Simulation summary

## Ge3 N1 Ti5 (space group P63/mcm, No. 193)
r2SCAN results
unit-cell parameter a: 7.496 Å
lattice parameter c: 5.238 Å